Computed values

formula & space group & case & functional & mean atomic volume [Å3/atom] \\
\hline
BiNiO$_3$ & R3c & biaxial ε$_∥$ = +0.5%, (0001) plane & GGA-PBEsol & 11.1 \\
ordered CsPbCl$_{1.5}$I$_{1.5}$ & Pmm2 & 1.5 GPa & GGA-PBE & 41.8 \\
Li$_2$PbSbBi & P4mm & - & GGA-PBEsol & 27.8 \\
CuGaW$_2$O$_8$ & P2 & - & GGA-PBEsol & 10.6 \\